Calculated properties

r2SCAN+rVV10 predicts that a surface Cu atom (bonded to 9 Cu, and to Co of the adsorbate; level with the adsorbate-free surface's top heavy atom; one of 3 alike) beside the adsorbed product of the step Co(C5H5)(CO)* → Co(C5H5)* + CO* (earlier: CoCp(CO)2 dissociates at its bond to CO) on bare Cu(111) (coverage 1.14 per nm²) (remark: may be in another magnetic state; the product may have lower forms) has a length of the shortest copper–copper bond of 2.46 Å, a longest Cu–Cu bond length of 2.60 Å and a Cu–Co(ads) bond length of 2.35 Å.